Computed values

SrHgPb(10-12) in P6_3mc, half a plane of Hg termination above Pb and 2 Sr and, on the other side, half a plane of Hg termination above Pb | DFT (r2SCAN) | mean surface energy 0.59 J/m² | mean tensile surface stress averaged over directions 0.6 N/m
Cs2TlBr5(100) in Pnma, Cs termination above 3 Br, from the bulk band edges | r2SCAN+rVV10 | electron affinity 4.6 eV
Sn0.75V0.25O2 in P4_2/mnm, substitutionally disordered alloy | r2SCAN+U | volume 12 Å³/atom
ordered Hf0.5Zr0.5O2 in Pc, missing O atom neighboring Sc at the Hf position, an ordered alloy | hybrid DFT (HSE06) | transition level above valence band (+2/+1) 0.42 eV | transition level below conduction band (+2/+1) 5.16 eV | transition level above valence band (+1/0) 4.07 eV | transition level below conduction band (+1/0) 1.51 eV | transition level above valence band (0/-1) 4.27 eV | transition level below conduction band (0/-1) 1.31 eV
Eu3InO in Pm-3m, dilute As dopant | r2SCAN+rVV10 (remark: it replaces In) | heat of solution at saturation 0.26 eV | change of volume -10.9 Å³ per solute atom | solute moment -0.2 μB
Tl3BSe3 in P2_1/m, antisite Se on the Tl sublattice, site 4f at 0.27 0.56 0.67 | r2SCAN+rVV10 with HSE06 band edges (remark: further charges may be stable) | transition level above valence band (+1/0) 1.23 eV | transition level below conduction band (+1/0) 0.01 eV
wolframite-type InNbO4, native Nb interstitial | DD-RSH-CAM | transition level above valence band (+2/+1) 4.20 eV | transition level below conduction band (+2/+1) 1.75 eV | transition level above valence band (+1/0) 4.53 eV | transition level below conduction band (+1/0) 1.42 eV | transition level above valence band (0/-1) 5.18 eV | transition level below conduction band (0/-1) 0.77 eV
ordered CuIn0.5Ga0.5TeSe(11-1) in C2, Cu termination above Te, from the bulk band edges | hybrid DFT (HSE06) | electron affinity 4.3 eV
Sr2RhTaO6 in I4/m, missing Ta atom | DD-RSH-CAM | transition level above valence band (-4/-5) 1.91 eV | transition level below conduction band (-4/-5) 2.31 eV
Ba3Ir(CN)3(10-10) in P6_3/m, N termination above Ba | DFT (r2SCAN) | tensile surface stress averaged over directions 0.4 N/m
CsTmZnTe3 in Cmcm, vanadium at the Zn position | r2SCAN+rVV10 with HSE06 band edges | emission width at 300 K (electron capture at charge +1) 0.32 eV
GdTa3O9 in C2/m, neutral missing Ta atom, site 8j at 0.03 0.25 0.26, Ta-rich | DFT (r2SCAN) | formation energy 15.2 eV